DFT results

| Crystal | Symmetry | Case | Method | Result |
|---|---|---|---|---|
| Fe3SnGe | R3m | -2.25% biaxial strain in the (0001) plane | DFT (PBE) | DOS within ~0.2 eV of EF 0.604 states/eV per atom; near-EF spin polarization 8.41 %; maximum site-projected spin moment 2.076 μ_B; energy relative to the unstrained structure 15.57 meV/atom; average in-plane stress (σxx + σyy)/2 (tensile > 0) -7.675 GPa |
| NiCo5Pd2 | P3m1 | - | DFT-LDA | DOS within ~0.2 eV of EF 0.976 states/eV per atom; near-EF spin polarization -54.10 %; maximum site-projected spin moment 1.736 μ_B |